Computed values

* (100)-oriented monoclinic InSn$_3$Bi surface (#11), 7.7 Å thick layer: mBEEF workfunction 3.9 eV
* (010)-oriented monoclinic Hf$_2$Ti$_3$Ge$_4$ surface (#14), 10.3 Å thick layer: HSE06 workfunction 3.4 eV
* (101)-oriented tetragonal Au$_2$SiTe$_4$ surface (#121), 10.4 Å thick layer: r2SCAN+SOC workfunction 5.1 eV
* (101)-oriented tetragonal Au$_2$In surface (#140), 6.8 Å thick layer: PBEsol workfunction 4.6 eV